Calculated properties

DFT (PBEsol) run on CaHfCd6 (space group No. 123), neutral hafnium vacancy, 32-atom host supercell, chemical potentials taken from the elemental phases finished: energy of formation = 0.9 eV
r2SCAN meta-GGA run on TiMoN2 (space group No. 156), neutral molybdenum vacancy (site 2 of 2), 32-atom host supercell, chemical potentials taken from the elemental phases finished: energy of formation = 0.9 eV
r2SCAN meta-GGA run on Cs2Rb2Cl3Br (space group No. 25), neutral cesium vacancy (site 2 of 2), 32-atom supercell at +0.8% (100) epitaxial strain ({110} in tetragonal indexing), pure-element chemical potentials (remark: doubtful: it includes the strain energy of another functional's geometry) finished: energy of formation = 5.0 eV
PET-MAD-S 1.6 (machine-learned potential) run on ordered Hf0.25Ti1.75N (space group No. 38), neutral nitrogen vacancy (site 1 of 3), 24-atom host supercell, chemical potentials taken from the elemental phases finished: energy of formation = 4.8 eV
DFT (PBEsol) run on spinel MgRh2O4, neutral oxygen vacancy, 28-atom host supercell, chemical potentials taken from the elemental phases finished: energy of formation = 3.1 eV
DFT (PBEsol) run on HfTaNb2N4 (space group Pmm2), neutral Nb-on-Hf antisite, 32-atom cell, from the pure elements (remark: doubtful: it includes the strain energy of another functional's geometry) finished: energy of formation = 1.0 eV
DFT-LDA run on 2H-MoSe2, neutral selenium vacancy, 24-atom supercell, Se-rich conditions (remark: doubtful: it includes the strain energy of another functional's geometry) finished: energy of formation = 3.2 eV
PBE+D3(BJ) run on WMo2VS8 (space group No. 8), neutral antisite tungsten on the molybdenum sublattice (site 1 of 2), 24-atom host supercell, chemical potentials taken from the elemental phases finished: energy of formation = 0.1 eV
r2SCAN meta-GGA run on CdZn5Se5Te (space group No. 8), neutral selenium interstitial, 36-atom host supercell, chemical potentials taken from the elemental phases finished: energy of formation = 1.9 eV
DFT (PBE) run on ordered Ge0.2Si0.8 (space group No. 5), neutral silicon interstitial, 30-atom supercell, Ge-rich conditions (remark: doubtful: it includes the strain energy of another functional's geometry) finished: energy of formation = 4.1 eV
revPBE run on ordered Sn0.125Si0.875 (space group No. 35), neutral silicon vacancy (site 3 of 5), 24-atom supercell, Sn-rich conditions (remark: doubtful: it includes the strain energy of another functional's geometry) finished: energy of formation = 3.3 eV
MACE-MPA-0 (machine-learned potential) run on GeSi3 (space group P3m1), neutral Ge vacancy (site 3 of 4), 48-atom cell, Si-rich finished: energy of formation = 2.2 eV
DFT (PBE) run on BaPbAl4Te8 (space group P422), neutral Te vacancy, 28-atom cell, from the pure elements finished: energy of formation = 2.3 eV
EAM (force field) run on Cu (space group Fm-3m), neutral Cu interstitial, 27-atom cell, from the pure elements finished: energy of formation = 3.3 eV
r²SCAN+rVV10 run on Sn3PbO4, neutral tin vacancy (site 2 of 2) in a sheet, 32-atom host supercell, chemical potentials taken from the elemental phases (remark: doubtful: it includes the strain energy of another functional's geometry) finished: energy of formation = 3.1 eV
SevenNet-0 (machine-learned potential) run on TiHf3C3N (space group No. 160), neutral hafnium vacancy (site 1 of 3), 32-atom host supercell, chemical potentials taken from the elemental phases finished: energy of formation = 6.6 eV